DFT results

formula  theory  remark  result
SnCl4 + HI → SnCl3I + HCl (gas-phase protonolysis)  ωB97X-D3(BJ)  -  Sn-I distance (new bond in the first product) 2.59 Å; Sn-I Mayer bond order (new bond in the first product) 1.11; Hirshfeld charge on the Sn in the first product 0.49 e; H-Cl distance (new bond in the second product) 1.28 Å; H-Cl Mayer bond order (new bond in the second product) 0.99
gaseous SnI  PBE0-D3(BJ)  spin-orbit coupling is treated only roughly  Sn-I distance (centre to ligand) 2.717 Å; intrinsic atomic orbital charge on the central Sn 0.21 e; Bader charge on the central Sn 0.47 e